{"formula": "triclinic In2Ga3Al3Sb8", "sg": "P1", "case": "neutral gallium-on-indium antisite defect (site 1 of 2), 32-atom host supercell", "xc": "HSE06", "average displacement of first-nearest-neighbor atoms away from the defect site [Å]": -0.111, "largest displacement magnitude among host-lattice atoms [Å]": 0.127}
{"formula": "Pb5SSe2Te2", "sg": "Immm", "case": "(001) surface, 11.0 Å film", "xc": "HSE06", "computed Eg (direct) [eV]": 0.564}
{"formula": "BiTe", "sg": "P-3m1", "case": "Sr substituting for Bi (site 3 of 3), 1 in 18", "xc": "HSE06+D3(BJ)", "computed highest occupied to lowest unoccupied eigenvalue gap [eV]": 0.000}
{"formula": "tetragonal YSc2Pd3", "sg": "P4/mmm", "case": "(110)-oriented surface, thickness t = 4.7 Å", "xc": "r2SCAN+D3(BJ)", "electronic density of states near the Fermi level (within about 0.2 eV) [states/eV per atom]": 0.746}
{"formula": "Mn2Pt9Sn", "sg": "P4/mmm", "case": "neutral Pt vacancy (site 4 of 4), 24-atom cell", "xc": "LDA", "electronic density of states near the Fermi level (within about 0.4 eV) [states/eV per atom]": 0.745, "spin polarization near the Fermi level [%]": 29.44, "net μ_spin per cell [Bohr magnetons]": 16.25, "largest on-site spin moment [Bohr magnetons]": 3.616}
{"formula": "Sc8Rh4Co2NiPd", "sg": "P2/m", "xc": "r2SCAN", "electronic density of states near the Fermi level (within about 0.4 eV) [states/eV per atom]": 0.556, "E_mix (ref. Sc4Rh2CoPd and Sc4Rh2CoNi, both R-3m) [meV atom⁻¹]": 0.093}
{"formula": "cubic YGa3", "sg": "Pm-3m", "case": "neutral gallium vacancy, in the yttrium-rich limit, using a cell of 32 atoms", "xc": "LDA", "remark": "doubtful: it includes the strain energy of another functional's geometry", "formation energy E_f [eV]": 0.56}
{"formula": "trigonal Ti3Cu4Al2", "sg": "P-3m1", "xc": "EAM (force field)", "cell volume per atom [Å³ per atom]": 15.1}
{"formula": "trigonal SrIrCoO6", "sg": "P312", "case": "(11-20)-oriented surface, thickness t = 7.6 Å", "xc": "LDA", "remark": "doubtful: it includes the strain energy of another functional's geometry", "E_surf [J m⁻²]": 1.43}
{"formula": "cubic Ca8Rh", "sg": "Fm-3m", "case": "(111)-oriented surface, thickness t = 19.1 Å", "xc": "HSE06", "remark": "doubtful: it includes the strain energy of another functional's geometry", "E_surf [J m⁻²]": 0.39}
{"formula": "InGa3N2As2", "sg": "Cmm2", "case": "Sn substituting for In, 1 in 4", "xc": "vdW-DF2", "electronic density of states near the Fermi level (within about 0.4 eV) [states/eV per atom]": 0.120}
{"formula": "rhombohedral In8BiAs9", "sg": "R3m", "case": "distant pair", "xc": "LDA", "largest on-site spin moment [Bohr magnetons]": 0.000}
{"formula": "orthorhombic RbBaBr3", "sg": "Pmmn", "case": "(100)-oriented surface, thickness t = 7.3 Å", "xc": "HSE06", "average nearest-neighbor distance [Å]": 3.201, "vertical distance between the film's topmost and bottommost nuclei [Å]": 6.547, "shortest interatomic distance [Å]": 3.123}
{"formula": "cubic LiCa2TcH6", "sg": "Fm-3m", "case": "technetium-site iron, substituted fraction x = 1/4", "xc": "TPSSh", "computed largest energy gap near the Fermi level [eV]": 1.672, "computed highest occupied to lowest unoccupied eigenvalue gap [eV]": 0.000, "net μ_spin per cell [Bohr magnetons]": 1, "largest on-site spin moment [Bohr magnetons]": 0.852}
{"formula": "tetragonal BaSiN2", "sg": "I-42d", "xc": "HSE06", "strong optical absorption onset E_onset at 10 μm⁻¹ [eV]": 3.959, "optical reflectivity at a wavelength of 589 nm [%]": 15.45, "n at 589 nm": 2.295, "Im(ñ) at 589 nm": 0.000, "n at 193 nm": 2.583, "Im(ñ) at 193 nm": 0.906}
{"formula": "tetragonal CrPdPt2", "sg": "P4/mmm", "xc": "PBEsol", "electronic density of states near the Fermi level (within about 0.4 eV) [states/eV per atom]": 1.130, "spin polarization near the Fermi level [%]": 56.77, "largest on-site spin moment [Bohr magnetons]": 2.644, "magnetocrystalline anisotropy per atom (positive favours an easy axis over an easy plane) [meV atom⁻¹]": -0.981, "magnetocrystalline anisotropy energy density (positive for an easy axis) [MJ/m³]": -11.02, "orbital contribution to the magnetic moment of the most magnetic element [Bohr magnetons]": 0.055}